Simulation summary

r2SCAN+rVV10 gives the etch step (*O)2(*S)SiF + H(g) → (*O)(*S)SiF• + *OH (H• breaking the Si-O back bond, from the O side; S in place of one of the site's O neighbours) on SiO₂(101) (α-cristobalite) with a surface hydroxyl density of 4.9 nm⁻² in the form of single silanols (lateral cell area of 1.63 nm²) a ΔZPE of activation from the adsorbed state of 0.03 eV, a ΔZPE‡ (separated reactants → TS) of 0.05 eV, a zero-point correction to the adsorption energy before reaction of 0.03 eV and a zero-point energy correction to the reaction energy, from separated reactants to product of 0.24 eV.
r2SCAN+rVV10 predicts that the etch step H2O2(g) → H2O (near the surface, with no covalent bond to it) + O (on a further Si and its neighbour Si), with the surface's Si-Si parted (the first reaction of H2O2 near the Si-Si dimer bond of (*Si)2(*SiH)SiH; biaxially strained by +2%) on Si(100)-(2×1), with one H on each dimer atom (1.23 nm² cell) has a ZPE correction to Ea (adsorbed state → TS) of -0.05 eV, a zero-point correction to the barrier measured from the separated reactants of -0.02 eV, a ZPE correction to the reactant adsorption energy of 0.02 eV and a ZPE correction to the reaction energy (separated reactants → product) of 0.05 eV.